Calculated properties

Crystal, Symmetry, Case, Method, Remark, Result
BH* → B* + H* on O-precovered Mo(110) (8.0 O/nm²), -, A = 1.12 nm², harmonic transition-state theory on rev-vdW-DF2, "this method missed its lab check on clean surfaces' barriers; the barrier may be too high, as the path starts above the reactants' lowest state", "log10 of the forward rate constant in s⁻¹ (200 °C) 7.9; log10 of the forward rate constant in s⁻¹ (300 °C) 8.8; log10 of the forward rate constant in s⁻¹ (400 °C) 9.4; log10 of the backward rate constant in s⁻¹ (300 °C, per site at unit coverages) 9.5"
gaseous tris(dimethylamido)antimony (Sb(NMe2)3), -, "Sb atom (bonded to 3 N), isolated-molecule calculation", r2SCAN ΔSCF on r2SCAN+rVV10 geometries, "its lab check passed, but lacked some of these elements; its calibration, in a metal, may not carry over", "core-level Sb 3d5/2 binding energy (from the vacuum level, calibrated to one measured line) 534.69 eV"
AlH(CH3)2(ad) → Al(CH3)2(ad) + H(ad) on Al/Sc-terminated Al3Sc(111) precovered with 16.4 × 10¹⁴ Al atoms/cm², -, A = 1.16 nm², r2SCAN+rVV10//rev-vdW-DF2, "the same calculation in rev-vdW-DF2 missed its lab check on clean surfaces' barriers; the barrier may be too high, as the path starts above the reactants' lowest state; counts from the reactant's rearranged layer", energy of the transition state relative to the gas-phase reactant -1.09 eV
Σ7 (321)[-111] symmetric tilt grain boundary in fcc Ir, -, -, GGA-PBEsol, not checked against measurements, work of separation 5.04 J/m²
amorphous InGaZnO_x (In/Ga/Zn molar ratio 1/1/2), -, "O atom (bonded to 2 In and 2 Zn; 3.49 Å from the defect) at interstitial H (charge -1; as H on metal; nearest metals Zn at 1.7 Å, Zn at 1.8 Å, Ga at 2.2 Å, Zn at 2.9 Å and Zn at 3.1 Å)", HSE06 on r2SCAN geometries, "such values missed their lab check; a learned potential made the glass; usually not the lowest form at this charge; includes a lasting rearrangement of the glass; the sign means little, as η is near 1", quadrupole coupling C_Q of ¹⁷O 3.06 MHz
clean Cu(100) single-crystal surface, -, "ordered monolayer of the phosphonic acid C12H27O3P (R-PO(OH)2 → RPO3H* + ½ H2, R = dodecyl), packing density 5.26 molecules/nm², 2 per supercell", rev-vdW-DF2, not checked against measurements, work function of the uncoated surface 4.81 eV
"Ce-substituted Pbca HfO2 (antipolar orthorhombic), Ce/(all cations) = 37.5%", -, "relaxed lattice parameters and positions (zero stress), one Hf20Ce12O64 SQS, no configurational averaging", r2SCAN meta-GGA, not checked against measurements; the polar phase is strongly distorted, energy relative to the polar Pca21 phase 3.3 meV per formula unit
gas-phase dissociation SiMeCl2 → SiMeCl + Cl, -, -, r2SCAN-D4//ωB97X-D3(BJ), not checked against measurements, bond dissociation energy at 0 K 3.68 eV
bond cleavage in adsorbed SiIN(C(CH3)(NCH(CH3)2))(CH(CH3)2) yielding the adsorbates iPr-amd and SiI on silicon-terminated NiSi2(111), -, "iPr-amd: N,N'-diisopropylacetamidinate", harmonic transition-state theory on rev-vdW-DF2, "this method missed its lab check on barriers; the surface itself rearranges; a lower path, on which other bonds change too, may exist", "log10 of the forward rate constant in s⁻¹ (200 °C) 3.0; log10 of the forward rate constant in s⁻¹ (300 °C) 4.8; log10 of the forward rate constant in s⁻¹ (400 °C) 6.1; log10 of the backward rate constant in s⁻¹ (300 °C, per site at unit coverages) 2.9"
reaction Ru(dmbd)(CO)* → Ru(CO)* + dmbd* on Ru(10-11), -, "dmbd: 2,3-dimethylbutadiene", optB88-vdW//rev-vdW-DF2, "the same calculation in rev-vdW-DF2 missed its lab check; close to its periodic image, so may depend on the cell's size; a much lower path may exist; no saddle, and the path may rise further", energy of the proposed path's top above the adsorbed reactant 0.96 eV
amorphous InGaZnO_x (In/Ga/Zn molar ratio 3/2/1), -, "In atom (bonded to 4 O; to 5 O without the defect; 2.33 Å from the defect) at an O vacancy (charge 0; the missing O was bonded to 2 In and 1 Zn; nearest metals In at 1.6 Å, In at 2.3 Å, Ga at 2.8 Å, Zn at 2.9 Å and Ga at 3.4 Å)", HSE06 on r2SCAN geometries, "such values missed their lab check, which had only other elements; a learned potential made the glass", quadrupole coupling C_Q of ¹¹⁵In -233 MHz
wurtzite AlN with Zn on 8.33% of the cation sites and Zr on 8.33% of the cation sites, -, "stress-free, one quasi-random Al40Zn4Zr4N48 cell, single domain", r2SCAN meta-GGA, not checked against measurements, elastic constant C11 357 GPa; elastic constant C12 141 GPa; elastic constant C13 113 GPa; elastic constant C33 322 GPa; elastic constant C44 105 GPa
tetragonal InRuSc2, P4/mmm, -, TASK, not checked against measurements, ballistic conductance per area (across the (001) plane) 0.477 ×10¹⁵ S/m²; ballistic conductance per area (across the (100) plane) 0.294 ×10¹⁵ S/m²; ballistic conductance per area (across the (110) plane) 0.337 ×10¹⁵ S/m²; ballistic conductance per area (across the (101) plane) 0.374 ×10¹⁵ S/m²; ballistic conductance per area (across the (111) plane) 0.379 ×10¹⁵ S/m²; ballistic conductance per area (mean over all planes) 0.408 ×10¹⁵ S/m²
gaseous Ir(NMe2), -, name: (dimethylamido)iridium, B2GP-PLYP-D3(BJ)//ωB97X-D3(BJ), not checked against measurements; spin-contaminated, vertical electron affinity 0.62 eV; adiabatic electron affinity 0.75 eV; anion vertical detachment energy 0.97 eV
bare anatase TiO2(101) slab, -, "etch step SOCl2(g) → Cl (on 1 Ti) + SOCl (on 1 O and 1 Ti) (SOCl2 breaking its S-Cl bond), in-plane cell area of 1.16 nm²", HSE06-D3(BJ)//r2SCAN+rVV10, not checked against measurements, activation barrier (from the adsorbed state) 0.59 eV; transition-state energy (relative to the separated reactants) -0.34 eV; reverse barrier 1.10 eV; overall barrier (largest rise from any state to a later one) 0.59 eV
"Al adatom on AuAl(10-1) (P21/m, Al/Au termination)", -, "ideally cleaved surface, lowest-energy termination, cell angle β = 92°", r2SCAN meta-GGA, not checked against measurements; may depend on the cell's size; this ideal face wouldn't be stable in equilibrium, Vineyard attempt frequency (along [010]) 2.6 THz; magnitude of the saddle's imaginary frequency (along [010]) 1.4 THz
clean (110) facet of W, -, "reaction HfCp(OMe)3 → C8H13HfO3* + H* (by C-H scission; HfCp(OMe)3 = (cyclopentadienyl)trimethoxohafnium) at a full inhibitor layer of butanethiol (bound by BuSH → C4H9* + S* + ½ H2; 2.7 per nm²), cell footprint 1.48 nm², gas pressure set to 10 Pa", transition-state theory on optB88-vdW//r2SCAN+rVV10, not checked against measurements; assumes that the H is carried off; with estimated vibrations, "log10 of the net rate per site in s⁻¹, ignoring competing reactions (150 °C) -6.3; log10 of the net rate per site in s⁻¹, ignoring competing reactions (250 °C) -6.5; log10 of the net rate per site in s⁻¹, ignoring competing reactions (350 °C) -6.6"
a-Si4O5N2, -, "one Ne atom, energetically preferred site in one glass model, centered 3.2 Å from the nearest atom of the unperturbed network, closest approach Ne–O at 3.20 Å", r2SCAN on r2SCAN+rVV10 geometries, not checked against measurements; a learned potential made the glass, "solution energy (from the free gas, negative if bound) -0.07 eV"
gaseous Bi(SiH3)3, -, name: tris(silyl)bismuth, PBE0-D3(BJ)//ωB97X-D3(BJ), not checked against measurements, vertical ionization energy 8.67 eV; adiabatic ionization energy 7.82 eV; adiabatic electron affinity 0.49 eV; anion vertical detachment energy 1.49 eV
amorphous InGaZnO_x (In/Ga/Zn molar ratio 2/1/2), -, "Zn atom (bonded to 4 O; 3.33 Å from the defect) at interstitial H (charge -1; as a hydroxyl; nearest metals In at 2.6 Å, In at 2.6 Å, Zn at 2.7 Å, Zn at 2.8 Å and Zn at 3.0 Å)", HSE06 on r2SCAN geometries, "such values missed their lab check; a learned potential made the glass; it may ionize in a larger cell; metals trap two of the electrons, and in HSE06 such forms are almost never as stable as charge +1; includes a lasting rearrangement of the glass", quadrupole coupling C_Q of ⁶⁷Zn 27.6 MHz
gas-phase reaction Al(OMe)3 + NH3 → Al(NH2)(OMe)2 + MeOH, -, -, ωB97M-V//PBE0-D3(BJ), not checked against measurements, reaction enthalpy at 298 K 41.8 kJ/mol; Gibbs energy of reaction at 298 K and 1 bar 34 kJ/mol; Gibbs energy of reaction at 500 K and 1 bar 27 kJ/mol; Gibbs energy of reaction at 700 K and 1 bar 19 kJ/mol
MgO, -, "boron in an interstitial position, charge +3, defect conc. 1E20 cm-3, w/o free-carrier scattering", HSE06 (partly with r2SCAN force constants) + T-matrix and Boltzmann transport, the same calculation in r2SCAN missed its lab check on dopants that give free carriers; the defect's scattering is probably a little low, reduction of the lattice thermal conductivity at 300 K 34 %; added thermal resistivity at 300 K 9.4 m K/kW
β-Ga2O3, C2/m, "Cr on Ga's site, charge +2, spin 1/2, on the Ga site with 4 O at a mean 1.84 Å, about Cs symmetry, nucleus: Ga with 6 O at 1.91 to 2.14 Å, 3.4 Å from the atom with the most spin, mean of 2 alike", HSE06 hybrid DFT, the isotropic part lacks core polarization, principal ⁶⁹Ga hyperfine value (smallest in size) 8.33 MHz; principal ⁶⁹Ga hyperfine value (middle in size) 8.54 MHz; principal ⁶⁹Ga hyperfine value (largest in size) 9.79 MHz
the gas-phase oxidative addition RhCp + CH3CH2I → Rh(C2H5)CpI, -, -, r2SCAN-D4//ωB97X-D3(BJ), the same calculation in ωB97M-V missed its lab check on transition metals' reaction enthalpies, reaction enthalpy at 298 K -293.0 kJ/mol
gas-phase reaction Hf(NEtMe)4 → Hf(NEtMe)3 + NEtMe, -, -, PBE0-D3(BJ), -, Hf-N distance to the leaving ligand in the reactant 2.050 Å; total Wiberg-Mayer bond order to the leaving ligand 0.93; relaxed force constant of the bond that breaks 283 N/m; Bader charge on the leaving ligand in the reactant -0.62 e; electronic dissociation energy to unrelaxed fragments 413 kJ/mol
"Rh3/H-Si(111), with one H on every top Si atom", -, "lowest-energy structure found, surface reactions included", r2SCAN+rVV10, "this method missed its lab check; it reacts with the surface, and a lower structure may well be missing", binding energy per atom against isolated adatoms (positive if bound) 0.62 eV; energy per atom relative to the bulk metal 0.59 eV; binding energy per atom against free atoms (positive if bound) 5.20 eV
rhombohedral GaInZnO4, R3m, cobalt on the zinc site, DD-RSH-CAM, less sure for a partly filled d or f shell; the host's gap may be too wide; this method missed its lab check, transition level above valence band (+2/+1) 1.05 eV; transition level below conduction band (+2/+1) 3.42 eV; transition level above valence band (+1/0) 2.60 eV; transition level below conduction band (+1/0) 1.86 eV
the gas-phase dissociative electron attachment e⁻ + Htriaz → CH3CHNNNHCH(CH3)2⁻ + CH3, -, "parent molecule: 1,3-diisopropyltriazene", ωB97M-V//ωB97X-D3(BJ), not checked against measurements, thermochemical threshold energy at 0 K 2.33 eV
the gas-phase dissociation Ru(Me-amd)(CO) → Ru(CO) + Me-amd, -, "Me-amd: N,N'-dimethylacetamidinato", B2GP-PLYP-D3(BJ)//ωB97X-D3(BJ), not checked against measurements, bond dissociation energy at 0 K 3.63 eV
an isolated pair of neutral Fe and Ba atoms, -, "lowest electronic state found, relative to the separate atoms", scalar-relativistic CCSD(T), "not checked against measurements; less sure, as one determinant describes the pair poorly", interaction energy (2 Å apart) 1.323 eV; interaction energy (2.2 Å apart) 0.732 eV
wurtzite ZnO, P63mc, "vacancy of O, charge 0, atom: Zn with 3 O at 2.00 Å, 1.7 Å from the defect", r2SCAN ΔSCF, "such values missed their lab check, which had only other elements", core-level Zn 2p binding-energy shift (relative to the perfect crystal) 0.42 eV; initial-state part of the Zn 2p shift (relative to the perfect crystal) 1.03 eV; final-state (screening) part of the Zn 2p shift (relative to the perfect crystal) -0.61 eV
the gas-phase dissociative electron attachment e⁻ + SiMe2(NMe2) → SiMe2 + NMe2⁻, -, -, B2GP-PLYP-D3(BJ)//ωB97X-D3(BJ), not checked against measurements, thermochemical threshold energy at 0 K 2.50 eV